Simulation summary

| formula | space group | method | result |
|---|---|---|---|
| tetragonal AgBiF4 | I41/amd, #141 | r2SCAN meta-GGA | average volume per atom 15.1 Å³ per atom |
| orthorhombic TiPdZn2 | Pmmn, #59 | DFT (PBEsol) | bulk elastic modulus 141 GPa |